Computed values

Task: estimate the ωB97X-D3(BJ) result for gaseous AlMe2Cl⁺ (doublet, cation of: chlorodimethylaluminium (DMAC)).
Answer: shortest Al–C bond length (central atom to ligand) 1.928 Å, center-to-ligand d_max(Al–C) 2.218 Å, d(Al–Cl) 2.031 Å, bond angle ∠(C–Al–C) 105 deg, smallest C–Al–Cl bond angle 108 deg and max. bond angle C-Al-Cl 146 deg

Q: What does ωB97X-D3(BJ) give for gaseous AlMe2(CH2SiMe3)⁺ (doublet, cation of: dimethyl(trimethylsilylmethyl)aluminium)?
A: The shortest Al–C bond length (central atom to ligand) is 1.928 Å, the center-to-ligand d_max(Al–C) is 2.194 Å, the smallest carbon–aluminum–carbon angle is 105 deg and the maximum C–Al–C valence angle is 139 deg.

Q: What does ωB97X-D3(BJ) give for gaseous AlMe2(SiCl3)⁺ (doublet, rearranged, cation of: dimethyl(trichlorosilyl)aluminium)?
A: The minimum Al-C distance is 1.910 Å and the d(Al–Si) is 3.607 Å.

Q: What does ωB97X-D3(BJ) give for gaseous AlMe3(SMe2)⁺ (doublet, cation of: (dimethyl sulfide)trimethylaluminium)?
A: The shortest Al–C bond length (central atom to ligand) is 1.934 Å, the center-to-ligand d_max(Al–C) is 2.346 Å, the d(Al–S) is 2.374 Å, the smallest carbon–aluminum–carbon angle is 100 deg, the maximum C–Al–C valence angle is 136 deg and the smallest C–Al–S bond angle is 96 deg.

Task: estimate the ωB97X-D3(BJ) result for gaseous AlMe2(OH)⁺ (doublet, cation of: hydroxodimethylaluminium).
Answer: shortest Al–C bond length (central atom to ligand) 1.935 Å, center-to-ligand d_max(Al–C) 2.203 Å, d(Al–O) 1.630 Å, bond angle ∠(C–Al–C) 105 deg, smallest C–Al–O bond angle 106 deg and max. bond angle C-Al-O 149 deg

Task: estimate the ωB97X-D3(BJ) result for gaseous Al(C5Me5)Me⁺ (singlet, cation of: methyl(pentamethylcyclopentadienyl)aluminium).
Answer: shortest Al–C bond length (central atom to ligand) 1.915 Å, center-to-ligand d_max(Al–C) 2.110 Å and C-Al-C5Me5 angle 180 degrees

Task: estimate the ωB97X-D3(BJ) result for gaseous AlMe2Ph⁻ (doublet, anion of: dimethyl(phenyl)aluminium).
Answer: shortest Al–C bond length (central atom to ligand) 2.011 Å, center-to-ligand d_max(Al–C) 2.016 Å, smallest carbon–aluminum–carbon angle 109 deg and maximum C–Al–C valence angle 112 deg

Q: What does PBE0-D3(BJ) give for gaseous Al(CH3CH(CH2)CH3)2(CH2CHCH2)?
A: The shortest Al-C distance from centre to ligand is 1.972 Å, the longest Al-C bond length from the central atom to a ligand is 2.374 Å, the IAO atomic charge at the Al center is 1.01 e and the Bader charge on the central Al is 2.27 e.